Ga$_{3}$GeO$_{6}$ [Cm] by DFT (r2SCAN) → heat of formation -1.80 eV per atom
Cu$_{2}$HgSiTe$_{2}$Se$_{2}$ [C2] by r2SCAN+rVV10 → bulk modulus B 62 GPa
ZrSiSe [P4/nmm] by DFT-PBEsol → resistivity of a square wire of width 8 nm at 300 K 67.2 μΩ·cm
LiNb$_{3}$ [Pm$\bar{3}$n] by DFT (r2SCAN) → V/N 17.1 Å^3/atom
DyZrPb [P4/nmm] by DFT (r2SCAN) (remark: 4f moments left out; the magnetic order is undecided) → site magnetic moment (max.) 0.09 Bohr magnetons, saturation magnetisation μ_0M_s 0.02 T, magnitude of the spin polarization at the Fermi level 16 %, energy of the lowest non-ferromagnetic order relative to the ferromagnetic state 1 meV per magnetic atom
MoH$_{2}$ (111) [Fm$\bar{3}$m] by DFT (r2SCAN) → surface energy σ 1.12 J/m²
wülfingite (Zn(OH)$_{2}$) by DFT (r2SCAN) → net spin moment 0.00 Bohr magnetons per atom
TlBiSe2 [R-3m], temperature: 600, bands: hse06, carriers: electrons, doping: 19 by r2SCAN's bands fitted to HSE06's (with spin-orbit coupling) → input bandgap (HSE06+SOC) 0.17 eV
TiNb$_{2}$ [I4/mmm] by DFT (r2SCAN) → V/N 17.7 Å^3/atom
Ta$_{3}$Os (101) [P4/mmm] by DFT-PBEsol → surface energy σ 3.22 J/m²
Cu$_{6}$Al$_{2}$Si [Immm] by r2SCAN, from the Fermi surface → direction-averaged plasma frequency 6.03 eV
ZnSnF$_{6}$ [Fm$\bar{3}$m] by hybrid DFT (HSE06) → calculated band gap 6.03 eV
Tm2O3 [Ia-3], wavelength: 213, thickness: 1200, diameter: 40, bias: 3, gap: HSE06, bands: semilocal, hole mobility: 3.5 by AMSET (on r2SCAN's bands) (remark: with an input set by hand) → μ$_{e}$ in the photodiode 112.2 cm²/Vs
Ba$_{6}$SrYb$_{2}$Al$_{6}$O$_{18}$ [Pnnm] by DFT (r2SCAN) → modulus of rigidity 52 GPa, tensile modulus 133 GPa
ThCoSb [F$\bar{4}$3m], temperature: 900, bands: hse06, carriers: holes, doping: 19 by strained cells' stresses (r2SCAN) → longitudinal elastic stiffness given to AMSET 185 GPa
Li$_{2}$CdBr$_{4}$ [Cmmm] by r2SCAN+rVV10 → modulus of rigidity 14 GPa, tensile modulus 36 GPa
HgZnAsI [Pna21] by r2SCAN+rVV10 → modulus of rigidity 11 GPa, tensile modulus 29 GPa
TlCu$_{3}$O$_{2}$ [P$\bar{3}$m1] by r2SCAN+U → modulus of rigidity 8 GPa, tensile modulus 20 GPa
PtAl$_{2}$V$_{2}$Te$_{7}$ [R3m] by r2SCAN+D4 → heat of formation -0.53 eV per atom
TiGeO$_{4}$ [Cmmm], temperature: 300 by Boltzmann equation in r2SCAN+rVV10 → average lattice thermal conductivity at 300 K from the Boltzmann transport equation with r2SCAN 22.19 W/(m K), lattice thermal conductivity along the least conductive direction at 300 K (dispersion-corrected r2SCAN) 16.1 W/(m K), κ$_{L}$ anisotropy (max/min) at 300 K from the r²SCAN phonon BTE 1.95, average frequency-normalised phonon linewidth at 300 K (Boltzmann transport, r2SCAN) 2.10 %, relative coherence contribution to the lattice thermal conductivity at 300 K (BTE, r2SCAN) 2.00 %
TlBO$_{2}$ [R$\bar{3}$] by hybrid DFT (HSE06) → calculated band gap 4.28 eV
HfTiNb$_{3}$Tc [P4mm] by DFT-PBEsol → calculated band gap 0.00 eV
CuBe$_{2}$O$_{2}$F [R$\bar{3}$m] by r2SCAN+U → V/N 8.4 Å^3/atom
Mg$_{3}$GaO [Pm$\bar{3}$m] by DFT-PBEsol → modulus of rigidity 30 GPa, tensile modulus 79 GPa